DFT-PBE run on ZrMoN2 [R-3m, No. 166] finished: V/N = 11 Å^3/atom
DFT-PBE run on MgSnO2 [P42mc, No. 105] finished: V/N = 19 Å^3/atom
rev-vdW-DF2 run on W4SeTe7 [P3m1, No. 156] finished: V/N = 25 Å^3/atom
DFT (r2SCAN) run on TaNb3N4 [R-3m, No. 166] finished: V/N = 11 Å^3/atom
DFT (r2SCAN) run on AgInPBr [I212121], at 4 GPa finished: V/N = 26 Å^3/atom
MACE-MPA-0 (machine-learned potential) run on Cu2InAlO4 [R-3m, No. 166] finished: V/N = 12 Å^3/atom
PET-OMat-S (machine-learned potential) run on BaSrMo2O6 [Fm-3m] finished: V/N = 14 Å^3/atom
PBEsol+D3 run on Zn2STe [P3m1, No. 156] finished: V/N = 23 Å^3/atom